Calculated properties

At the DFT (r2SCAN) level, ZrAgZn2 [F-43m] shows a N(E) within ~0.2 eV of EF of 0.349 states/eV per atom, a mean carrier speed at the Fermi energy of 6.688 10⁵ m/s, an orientationally averaged unscreened plasma frequency of 5.124 eV and a direction-averaged resistivity scaling figure of merit (ρ0λ) of 13.10 10⁻¹⁶ Ω m².
At the DFT (r2SCAN) level, tetragonal HfSiZn2 [#123] shows a N(E) within ~0.2 eV of EF of 0.283 states/eV per atom, a mean carrier speed at the Fermi energy of 7.995 10⁵ m/s, an orientationally averaged unscreened plasma frequency of 6.231 eV, a ħω_p,ab of 6.566 eV, an intraband plasma frequency ωp (E ∥ c) of 5.500 eV and a direction-averaged resistivity scaling figure of merit (ρ0λ) of 12.61 10⁻¹⁶ Ω m².